We ran r²SCAN + transition-state theory with a kT/h prefactor on a near-interface dangling-bond defect on a Si atom bonded to three C atoms, in SiO2 on the polar (0001)/(000-1) surfaces of 4H-SiC (0.8 Å into the 4H-SiC from interface 1, the Si face, (0001), of 4H-SiC against SiO2, total charge +1, reaction: Si-H + H on an anion → bare Si + H2) (remark: one path at one site in one model; the H2 is bound to the site; the same calculation in HSE06 missed its lab check) and found that its lg(k_f/s⁻¹), ZPE-corrected, at 125 °C is 5.0, its lg(k_f/s⁻¹), ZPE-corrected, at 400 °C is 8.5, its base-10 logarithm of the reverse rate constant (s⁻¹) including zero-point energy at 125 °C is 9.9 and its base-10 logarithm of the reverse rate constant (s⁻¹) including zero-point energy at 400 °C is 11.4.
We ran r²SCAN + transition-state theory with a kT/h prefactor on a •Si≡O_3 centre near the Si(001)/SiO2 interface (model 2) (2.6 Å into the amorphous SiO2 from interface 1, total charge 0, reaction: Si• + NH3 → Si-NH2 + H) (remark: one path at one site in one model; the released atom ends up bonded, not free; an end point may not be fully relaxed; a higher saddle may be missing; more than one step, with one saddle converged; not checked against measurements) and found that its lg(k_f/s⁻¹), ZPE-corrected, at 125 °C is 5.9 and its lg(k_f/s⁻¹), ZPE-corrected, at 400 °C is 9.0.